DFT results

a-InGaZnO₄ (cooling rate 3 K/ps), metal with a share of the trapped electrons at an O vacancy (charge 0) by r²SCAN ΔSCF (remark: not checked against measurements; a learned potential made the glass; some sites may ionize in a larger cell; some sites include a lasting rearrangement of the glass) -> core-level In 3d binding-energy shift (relative to its element's mean in the defect-free film, mean over the 9 sites where it's bonded to 5 O) -0.36 eV
amorphous In-Zn oxide (In:Zn = 2:1), In atom (neighbours O at 2.10, 2.10 and 2.12 Å; H at 1.87 and 1.89 Å; nearest metal In at 3.15 Å; 1.7 Å from the defect) at an O vacancy holding two H (charge 0; as two H on metals; the missing O was bonded to 4 In; nearest metals In at 1.7 Å, In at 2.4 Å, In at 2.4 Å, In at 2.8 Å and Zn at 3.7 Å) by HSE06 ΔSCF on r²SCAN geometries (remark: not checked against measurements; a learned potential made the glass; includes a lasting rearrangement of the glass) -> core-level In 3d binding-energy shift (relative to its element's mean in the defect-free film) 0.27 eV
amorphous ternary oxide containing indium and zinc in a mole ratio of 1 to 1, In atom (with a share of the trapped electrons; neighbours O at 2.16, 2.26, 2.27, 2.29 and 2.29 Å; nearest metal Zn at 3.13 Å; 1.96 Å from the defect) at an O vacancy (charge 0; the missing O was bonded to 3 In; nearest metals In at 2.0 Å, In at 2.3 Å, In at 2.6 Å, Zn at 3.2 Å and Zn at 3.3 Å) by r²SCAN ΔSCF (remark: not checked against measurements; a learned potential made the glass; it may ionize in a larger cell) -> core-level In 3d binding-energy shift (relative to its element's mean in the defect-free film) -0.58 eV
amorphous In-Ga oxide (In:Ga = 1:1), In atom (neighbours O at 2.01, 2.12, 2.13, 2.23 and 2.27 Å; nearest metal Ga at 3.37 Å; 2.29 Å from the defect) at an O vacancy (charge +2; the missing O was bonded to 3 In and 1 Ga; nearest metals In at 2.1 Å, Ga at 2.2 Å, In at 2.3 Å, In at 2.6 Å and Ga at 3.4 Å) by r²SCAN ΔSCF (remark: not checked against measurements; a learned potential made the glass; without the cell's charged background, about 0.2 eV higher per unit of positive charge) -> core-level In 3d binding-energy shift (relative to its element's mean in the defect-free film) 0.31 eV